DFT results

BiK2Na (F-43m) | PBEsol (remark: doubtful) | lowest optical phonon at the zone centre (negative if imaginary): 69.50 cm⁻¹
Ti2VW (Fm-3m) | PBEsol | lowest optical phonon at the zone centre (negative if imaginary): 109.4 cm⁻¹
La2ZrScGe2 (Immm), at 8 GPa | PBEsol | lowest optical phonon at the zone centre (negative if imaginary): 61.97 cm⁻¹
BIn4Sb5 (Imm2), (001) in-plane biaxial strain of +1% | PET-OMAD-S (machine-learned potential) | lowest optical phonon at the zone centre (negative if imaginary): 31.55 cm⁻¹
hcp Ag (P63/mmc) | r2SCAN | lowest optical phonon at the zone centre (negative if imaginary): 64.02 cm⁻¹
Hf2VSi2Ge (Cmmm) | PBEsol | lowest optical phonon at the zone centre (negative if imaginary): -51.20 cm⁻¹
roquesite (CuInS2), +3% biaxial strain parallel to (001), zero out-of-plane strain | SOGGA | lowest optical phonon at the zone centre (negative if imaginary): 73.69 cm⁻¹
LiSScTe (P3m1) | r2SCAN | lowest optical phonon at the zone centre (negative if imaginary): 113.2 cm⁻¹